[PBEsol] orthorhombic VNiGe (space group Pnma), (010) slab, 7.2 Å thick film: surface energy σ = 2.41 J m⁻²